Sr<sub>3</sub>AsSb in Pmmn, #59 | PBEsol | orientationally averaged effective hole mass (harmonic average): 0.810 mₑ | VRH shear modulus G: 20.74 GPa | Young's modulus (Voigt–Reuss–Hill average): 51.96 GPa | Poisson's ratio (Voigt–Reuss–Hill average): 0.253 | polycrystalline longitudinal sound velocity: 3.759 km/s
LaPbSbO<sub>6</sub> in P312, #149, +2% (11-20) biaxial strain, out-of-plane dimension fixed | SCAN | energy difference ΔE with respect to the unstrained lattice: 9.366 meV/atom | avg. in-plane stress (+ = tension): 5.155 GPa